formula; system; theory; remark; result
pair of neutral C and Xe atoms in vacuum; lowest electronic state found, head-on collision, vs. center-of-mass energy; scalar-relativistic ωB97M-V; not checked against measurements; "closest-approach distance at 1000 eV 0.4402 angstrom; closest-approach distance at 3000 eV 0.2775 angstrom"
an isolated pair of neutral Cd and In atoms; lowest electronic state found, head-on collision, by centre-of-mass energy; scalar-relativistic r2SCAN; not checked against measurements; "closest-approach distance at 1 eV 2.249 angstrom; closest-approach distance at 3 eV 2.049 angstrom; closest-approach distance at 10 eV 1.779 angstrom; closest-approach distance at 30 eV 1.518 angstrom; closest-approach distance at 100 eV 1.235 angstrom; closest-approach distance at 300 eV 0.975 angstrom"
an isolated pair of neutral H and In atoms; lowest electronic state found, head-on collision, by centre-of-mass energy; scalar-relativistic LDA; not checked against measurements; "closest-approach distance at 1 eV 1.213 angstrom; closest-approach distance at 3 eV 1.130 angstrom; closest-approach distance at 10 eV 0.960 angstrom; closest-approach distance at 30 eV 0.749 angstrom; closest-approach distance at 100 eV 0.521 angstrom; closest-approach distance at 300 eV 0.3523 angstrom"
pair of neutral Al and Rh atoms in vacuum; lowest electronic state found, head-on collision, vs. center-of-mass energy; scalar-relativistic ωB97M-V; not checked against measurements; "closest-approach distance at 1000 eV 0.518 angstrom; closest-approach distance at 3000 eV 0.348 angstrom"
pair of neutral Fe and Rh atoms in vacuum; lowest electronic state found, head-on collision, vs. center-of-mass energy; scalar-relativistic CCSD(T); "not checked against measurements; less sure, as one determinant describes the pair poorly"; "closest-approach distance at 1 eV 1.675 angstrom; closest-approach distance at 3 eV 1.602 angstrom; closest-approach distance at 10 eV 1.439 angstrom"
an isolated pair of neutral Kr and Hf atoms; lowest electronic state found, head-on collision, by centre-of-mass energy; scalar-relativistic CCSD(T); not checked against measurements; "closest-approach distance at 300 eV 0.925 angstrom; closest-approach distance at 1000 eV 0.681 angstrom"
pair of neutral Na and Hf atoms in vacuum; lowest electronic state found, head-on collision, vs. center-of-mass energy; scalar-relativistic LDA; "not checked against measurements; lacks spin-orbit coupling, which matters here"; "closest-approach distance at 1 eV 2.155 angstrom; closest-approach distance at 3 eV 1.875 angstrom; closest-approach distance at 10 eV 1.547 angstrom; closest-approach distance at 30 eV 1.270 angstrom; closest-approach distance at 100 eV 0.972 angstrom"
pair of neutral F and Co atoms in vacuum; lowest electronic state found, head-on collision, vs. center-of-mass energy; scalar-relativistic Hartree-Fock; not checked against measurements; "closest-approach distance at 1 eV 1.407 angstrom; closest-approach distance at 3 eV 1.346 angstrom; closest-approach distance at 10 eV 1.210 angstrom; closest-approach distance at 30 eV 1.019 angstrom; closest-approach distance at 100 eV 0.773 angstrom; closest-approach distance at 300 eV 0.568 angstrom"
pair of neutral Tc and La atoms in vacuum; lowest electronic state found, head-on collision, vs. center-of-mass energy; scalar-relativistic Hartree-Fock; not checked against measurements; "closest-approach distance at 3 eV 1.974 angstrom; closest-approach distance at 10 eV 1.705 angstrom; closest-approach distance at 30 eV 1.472 angstrom; closest-approach distance at 100 eV 1.214 angstrom; closest-approach distance at 300 eV 0.976 angstrom; closest-approach distance at 1000 eV 0.716 angstrom"
pair of neutral H and Pd atoms in vacuum; lowest electronic state found, head-on collision, vs. center-of-mass energy; scalar-relativistic Hartree-Fock; not checked against measurements; "closest-approach distance at 1000 eV 0.1923 angstrom; closest-approach distance at 3000 eV 0.1032 angstrom"
pair of neutral Ti and V atoms in vacuum; lowest electronic state found, head-on collision, vs. center-of-mass energy; scalar-relativistic LDA; not checked against measurements; "closest-approach distance at 1 eV 1.380 angstrom; closest-approach distance at 3 eV 1.340 angstrom; closest-approach distance at 10 eV 1.243 angstrom; closest-approach distance at 30 eV 1.096 angstrom; closest-approach distance at 100 eV 0.885 angstrom; closest-approach distance at 300 eV 0.688 angstrom"
an isolated pair of neutral Al and Hf atoms; lowest electronic state found, head-on collision, by centre-of-mass energy; scalar-relativistic CCSD(T); "not checked against measurements; lacks spin-orbit coupling, which matters here"; "closest-approach distance at 10 eV 1.589 angstrom; closest-approach distance at 30 eV 1.318 angstrom; closest-approach distance at 100 eV 1.033 angstrom"
an isolated pair of neutral Be and Lu atoms; lowest electronic state found, head-on collision, by centre-of-mass energy; scalar-relativistic PBE0; not checked against measurements; "closest-approach distance at 1 eV 1.929 angstrom; closest-approach distance at 3 eV 1.715 angstrom; closest-approach distance at 10 eV 1.343 angstrom; closest-approach distance at 30 eV 1.060 angstrom; closest-approach distance at 100 eV 0.793 angstrom; closest-approach distance at 300 eV 0.572 angstrom"
pair of neutral Al and Pd atoms in vacuum; lowest electronic state found, head-on collision, vs. center-of-mass energy; scalar-relativistic r2SCAN; not checked against measurements; "closest-approach distance at 1 eV 1.650 angstrom; closest-approach distance at 3 eV 1.578 angstrom; closest-approach distance at 10 eV 1.427 angstrom; closest-approach distance at 30 eV 1.232 angstrom; closest-approach distance at 100 eV 0.993 angstrom; closest-approach distance at 300 eV 0.756 angstrom"
pair of neutral Ca and Sn atoms in vacuum; lowest electronic state found, head-on collision, vs. center-of-mass energy; scalar-relativistic r2SCAN; not checked against measurements; "closest-approach distance at 1000 eV 0.603 angstrom; closest-approach distance at 3000 eV 0.4104 angstrom"
pair of neutral Cl and Nb atoms in vacuum; lowest electronic state found, head-on collision, vs. center-of-mass energy; scalar-relativistic MP2; "not checked against measurements; less sure, as one determinant describes the pair poorly"; "closest-approach distance at 1 eV 1.711 angstrom; closest-approach distance at 3 eV 1.649 angstrom; closest-approach distance at 10 eV 1.504 angstrom"